With WC, we obtain for Ni (space group Im-3m) (at 4.5 GPa) a net magnetic moment of 0.5 μB per atom. Experiment gives Ni (bcc, Im-3m) a saturation moment per atom of 0.52 μB (film under 3.5 nm thick on GaAs(001)).